First-principles data

According to SevenNet-0 (machine-learned potential), InAl3P2As2 (space group R3m, rhombohedral) ((0001) biaxial strain, ε = -1%) has a volume of 23.1 Å³ per atom.
According to WC, Al3As2Sb (space group I-4m2, tetragonal) ((110) biaxial strain, ε = +2.25%) has a calculated band gap of 0.87 eV.
According to mBEEF, CaNa2S2 (space group P-3m1, trigonal) (remark: doubtful: it includes the strain energy of another functional's geometry) has an energy of formation of -1.69 eV per atom.
At the PBEsol level, Cu2CdTiS4 (space group I-42m) (-0.5% uniaxial strain along [100]) shows a volume of 19.5 Å³ per atom.
According to r2SCAN, Cd6S3Se2Te (space group P3m1, trigonal) has a volume of 28.1 Å³ per atom.
According to vdW-DF2, ScAuSe2 (space group R-3m, rhombohedral) has a calculated band gap of 0.75 eV.
According to mTASK, In2B3Sb5 (space group R3m) (remark: doubtful) has a density of states within about 0.2 eV of the Fermi level of 0.356 states/eV per atom.
At the N12 level, LiAgHgSiSe3Te (space group P1, triclinic) shows a volume of 26.0 Å³ per atom.